Calculated properties

diamond cubic silicon, Se_Si–V_Si pair, net magnetization 2 μB (q = 0), 1 μB (q = -1) | r2SCAN meta-GGA (remark: the spin is unsure; one charge would lose its carrier to a band) | configuration-coordinate difference ΔQ between the q = 0 and q = -1 equilibrium geometries: 2.07 amu^½ Å | maximum ionic displacement between the 0 and -1 charge states: 0.18 Å
beta-silicon nitride, Pt_Si center, net magnetization 1 μB (q = -3), 0 μB (q = -4) | r2SCAN meta-GGA (remark: an unsure charge correction) | configuration-coordinate difference ΔQ between the q = -3 and q = -4 equilibrium geometries: 4.29 amu^½ Å | maximum ionic displacement between the -3 and -4 charge states: 0.27 Å
wurtzite gallium nitride (P6_3mc), As_Ga center, net magnetization 1 μB (q = +1), 0 μB (q = 0) | HSE06 hybrid DFT (remark: one charge is never the lowest (negative U)) | configuration-coordinate difference ΔQ between the q = +1 and q = 0 equilibrium geometries: 3.46 amu^½ Å | maximum ionic displacement between the +1 and 0 charge states: 0.61 Å
4H-silicon carbide (P6_3mc), Os_Si center, Si(h) site, total magnetization 0 μ_B (q = 0) and 1 μ_B (q = -1) | HSE06 hybrid DFT | configuration-coordinate difference ΔQ between the q = 0 and q = -1 equilibrium geometries: 0.50 amu^½ Å | maximum ionic displacement between the 0 and -1 charge states: 0.05 Å